DFT results

When a C atom (in a molecule with no bond to the surface; bonded to H, 2 C and Ru; one of 5 alike) of intact adsorbed (2,4-dimethylpentadienyl)(ethylcyclopentadienyl)ruthenium on α-cristobalite SiO2(101) with 4.9 single silanols per nm² (coverage 0.61 per nm²) is calculated with PBEsol ΔSCF on r2SCAN+rVV10 geometries (remark: not checked against measurements), the core-level C 1s binding-energy shift (relative to C bonded to H, 2 C and Ru in gaseous Ru(EtCp)(dmpd), 1.43, 1.43 and 2.19 Å from its heavy neighbours) is 0.32 eV.
When Ir thermal ALD on the Ir(111) surface with Ir(acac)3 as the precursor and N$_2$H$_4$ as the co-reactant (doses: 10 Pa for 2 s then 100 Pa for 10 s, with 5 s purges, acac: acetylacetonate) is calculated with a mean-field microkinetic model on r2SCAN+rVV10//rev-vdW-DF2 (worse than guessing on published processes) (remark: this model missed its lab check; the model has no sink for the precursor's carbon, so any that stays limits growth; no growth of Ir, with solid C favoured; that may be false, as this functional puts deposition too far uphill), the net Ir atom uptake per ALD cycle at 100 °C is 0.00 atoms/nm² and the net Ir atom uptake per ALD cycle at 200 °C is 0.024 atoms/nm².
When self-localized holes in the peroxide configuration (q = +2) in an amorphous Ga-Zn-O network with 2 Ga to every 1 Zn (on atoms at most a few Å from an O site at the VB maximum, starting bond distances to Ga/Zn/Zn = 1.86/1.88/2.00 Å, E$_C$ − E$_F$ = 0, ref. perfect film) is calculated with HSE06 hybrid DFT (remark: a learned potential made the glass; not checked against measurements, and a related check on crystals missed; one site in one model; includes a lasting rearrangement of the glass), the charged-state formation energy (q = +2) is 4.72 eV.
When an In atom (bonded to 6 O; to 5 O without the defect; 2.67 Å from the defect) at interstitial H (charge +1; as a hydroxyl; nearest metals In at 2.6 Å, In at 2.7 Å, In at 2.8 Å, In at 2.9 Å and In at 3.0 Å) in non-crystalline In-Ga oxide of metal composition In:Ga = 3:1 is calculated with r2SCAN meta-GGA (remark: not checked against measurements; a learned potential made the glass; includes a lasting rearrangement of the glass; without the cell's charged background, about 0.2 eV higher per unit of positive charge; with the core hole its sign may differ), the In 1s binding energy shift without final-state effects, relative to the In average in the defect-free film is 0.25 eV and the initial-state ΔBE(In 1s) vs. the same atom without the defect is 0.19 eV.
We ran RPBE//r2SCAN+rVV10 on an inhibitor layer of aniline (bound by aniline → C6H6N* + ½ H2) on pristine (110) surface of NiAl (surface cell area 0.92 nm²) (remark: r2SCAN+rVV10 missed its lab check on layers' densities and losses) and found that its ΔE$_{rxn}$ per added molecule, 0 → 1.1 nm⁻² is 0.55 eV, its ΔE$_{rxn}$ per added molecule, 1.1 → 2.2 nm⁻² is 0.71 eV, its ΔE$_{rxn}$ per added molecule, 2.2 → 3.2 nm⁻² is 0.62 eV, its ΔE$_{rxn}$ per added molecule, 3.2 → 4.3 nm⁻² is 0.89 eV and its ΔE$_{rxn}$ per added molecule, 4.3 → 5.4 nm⁻² is 3.24 eV.
We ran ωB97M-V//r2SCAN+rVV10 on the reaction SiH2(g) + CH3* → CH2(SiH3)* (insertion in a surface bond) at a surface C atom at a step's edge on otherwise hydrogen-covered (0001) face of 4H-SiC with bilayer steps (neighbouring C atom carrying H, lateral cell area 2.62 nm²) (remark: not checked against measurements) and found that its barrier height referenced to the adsorbed state is 1.38 eV and its reverse barrier is 3.00 eV.
When a vacancy on the bcc W(111) surface (ideal, unreconstructed surface) is calculated with RPBE (remark: the same calculation in r2SCAN missed its lab check on pure metals' adatoms; this ideal face wouldn't be stable in equilibrium), the energy barrier to migration is 1.93 eV and the activation energy of diffusion, formation plus migration is 2.64 eV.
When the reaction [C5H7O2]* + MoO2Cl2 → Cl* + [C5H7O2]MoO2Cl* at a full inhibitor layer of acetylacetone (enol) (bound by Hacac + OH* → C5H7O2* + H2O; 3.6 per nm²), less one molecule per cell, on amorphous Al$_2$O$_3$ with 7.2×10¹⁴ OH/cm² (surface cell area 1.11 nm²) is calculated with optB88-vdW//r2SCAN+rVV10 (remark: not checked against measurements; a surface atom is drawn up, over an unknown barrier; one patch of a glass that a learned potential made; the slab has a lower form), the ΔE$_{rxn}$ (separated reactants → adsorbed products) is -0.30 eV.
When RhLa (Cmcm, orthorhombic) (r2SCAN-relaxed structure, a < c < b) is calculated with r2SCAN meta-GGA, the average carrier speed at the Fermi level is 5.44 ×10⁵ m/s.
We ran r2SCAN meta-GGA on a nearest-neighbor Vac$_{\mathrm{Si}}$–As$_{\mathrm{Si}}$ pair in Si (net magnetization 0 μB (q = +1), 1 μB (q = 0)) (remark: the carrier changes its orbital on the way; such barriers missed their lab check, and real ones can be far lower) and found that its Marcus barrier for electron capture in charge state +1 is 0.68 eV, its ΔE$_b$ for hole capture, q = 0 (classical, from potential energy curves along the configuration coordinate) is 0.01 eV and its non-radiative hole-capture barrier by Marcus theory, starting from charge state 0 is 0.01 eV.
We ran HSE06 hybrid DFT on a Ta$_{\mathrm{i}}$ center in ZrHfO$_4$ (Cmmm, orthorhombic) (remark: a lower state may be missing; spin-orbit coupling matters here, and is left out; less sure for a partly filled d or f shell; a charge may not be stable; the host's gap may be too narrow; this method missed its lab check) and found that its transition level (4+/3+) above E$_v$ is 3.33 eV and its transition level (4+/3+) below E$_c$ is 1.99 eV.
When an ordered monolayer of the alcohol C4H10O (R-OH → RO* + H*, R = butyl, H* on a surface anion) on pristine m-HfO$_2$($\bar{1}$11) (2.29 × 10¹⁴ molecules/cm², 1 per cell) is calculated with optB88-vdW on rev-vdW-DF2 geometries (remark: not checked against measurements), the reaction energy per molecule relative to the uncoated surface and gas-phase molecules (negative = favorable) is -2.07 eV.
We ran DFT-LDA on polar orthorhombic (Pca21) ZrO2 with Ce on 6.25% of the cation sites ((001) film at +3% biaxial strain, one quasi-random Zr30Ce2O64 cell) (remark: not checked against measurements) and found that its cell length a is 5.386 Å, its b-axis length is 5.195 Å and its unit-cell dimension along the c axis is 4.960 Å.
We ran PBE0-D3(BJ)/SMD//B3LYP-D4 with 12 explicit outer waters on the aqueous-phase ligand exchange between [TiF$_2$(OH)$_2$(H$_2$O)$_2$] and HF yielding [TiF$_3$(OH)(H$_2$O)$_2$] + H$_2$O (remark: not checked against measurements, and ωB97M-V/SMD's mean absolute error on binding constants is 1.8 log units) and found that its log K at 25 °C is 3.3.
We ran ωB97X-D3(BJ) on gaseous YO⁻ (singlet, anion of: yttrium monoxide) and found that its Y Hirshfeld charge is -0.31 e and its O Hirshfeld charge is -0.69 e.
When the reaction of water with GeH(GeH$_3$)$_2$-H (a cluster model for germanium) that breaks the Ge-H bond in aqueous solution (model with 2 extra explicit waters, reacting directly in pure water without forming an adduct) is calculated with PBE0-D3(BJ)/SMD//B3LYP-D4 (remark: this method missed its lab check), the reactant-complex free energy at 25 °C, referenced to the free reactants is 16.6 kJ/mol, the G(TS) − ΣG(isolated reactants) at 25 °C for Ge–O formation and Ge–H scission with H transfer is 209.8 kJ/mol and the ΔG(separated reactants → product complex) at 25 °C is 31.3 kJ/mol.
When an O atom (bonded to 2 In and 2 Zn; 3.61 Å from the defect) at interstitial H (charge -1; as a hydroxyl; nearest metals Zn at 2.5 Å, Ga at 2.5 Å, In at 2.8 Å, Zn at 2.8 Å and In at 3.0 Å) in amorphous multicomponent oxide with In, Ga and Zn cations in a mole ratio of 2:2:1 is calculated with r2SCAN meta-GGA (remark: not checked against measurements; a learned potential made the glass; metals trap two of the electrons, and in HSE06 such forms are almost never as stable as charge +1; without the cell's charged background, about 0.2 eV higher per unit of positive charge; with the core hole its sign may differ), the O 1s binding energy shift without final-state effects, relative to the O average in the defect-free film is 0.17 eV and the initial-state ΔBE(O 1s) vs. the same atom without the defect is 0.07 eV.
We ran ωB97M-V//ωB97X-D3(BJ) on the gas-phase dissociation HfF4(OMe2)⁺ (in loosely held pieces) → HfF3(OMe2)⁺ + F (remark: not checked against measurements) and found that its dissociation energy D_0 is 2.22 eV.
We ran vdW-DF2 on O$_2$ on Ru(0001) bearing a (2×2) quarter layer of O at hcp sites (coverage 0.99 per nm², reacted: split into 2 × O (on Ru), 1 O-O bond opened) (remark: not checked against measurements; other products may be lower) and found that its energy change on reactive adsorption of the gas-phase molecule (negative if exothermic) is -4.34 eV.
When CH$_3$C adlayer on the Pt(111) surface (supercell area of 1.29 nm²) is calculated with rev-vdW-DF2, the mean energy of formation per adsorbate from CH$_4$(g) and H$_2$(g) at 0.8 per nm² is 0.78 eV, the mean energy of formation per adsorbate from CH$_4$(g) and H$_2$(g) at 3.1 per nm² is 0.92 eV, the mean energy of formation per adsorbate from CH$_4$(g) and H$_2$(g) at 4.7 per nm² is 1.05 eV, the mean energy of formation per adsorbate from CH$_4$(g) and H$_2$(g) at 6.2 per nm² is 1.24 eV, the mean energy of formation per adsorbate from CH$_4$(g) and H$_2$(g) at 7.8 per nm² is 1.46 eV and the mean energy of formation per adsorbate from CH$_4$(g) and H$_2$(g) at 8.6 per nm² is 1.60 eV.
We ran HSE06-D3//r2SCAN+rVV10 on AlCl3 adsorbed on hydroxylated bixbyite Y2O3(111), with 3.1 bridging OH per nm² (coverage 0.52 per nm², intact) (remark: not checked against measurements; counts from the monomer, though the vapour can be largely dimers) and found that its binding energy to the surface (negative if bound) is -4.35 eV.
When N on O's site in amorphous InGaZnO4 of low density (4.75 g/cm³) (at an O site originally bonded to Ga at 1.82 Å, In at 2.15 Å, In at 2.16 Å) is calculated with DD-PBE0 (remark: a learned potential made the glass; not checked against measurements, and a related check on crystals missed; one site in one model), the ΔE for filling V_O with ½N$_2$ (q = 0 → -1, E$_F$ = E$_{CBM}$, negative if favorable) is -0.53 eV and the ΔE for filling V_O with ½N$_2$ (q = +2 → -1, E$_F$ = E$_{CBM}$, negative if favorable) is -2.35 eV.
When a Mg$_{\mathrm{Al}}$ center in AlN (charge state -1) is calculated with HSE06 hybrid DFT, the shortest Mg–N distance around Mg (×3) is 2.01 Å, the spring constant along the Mg–N axis for each of the 3 nearest N atoms is 6.9 eV/Å², the Mg–N distance (4th nearest N atom) is 2.04 Å and the k$_{stretch}$(Mg–N) for the 4th nearest N is 5.4 eV/Å².
When a polar o-phase (Pca21) ZrO$_2$ (101) film with 10 layers of metal ions and vacuum on both sides (without surface passivation, polar axis along [001], surfaces designated by the film's polarization as cut) is calculated with r2SCAN on r2SCAN+rVV10 geometries (remark: not checked against measurements), the polymorph energy of the bulk from which the slab was cut, measured from the monoclinic (P21/c) bulk is 50.0 meV per cation.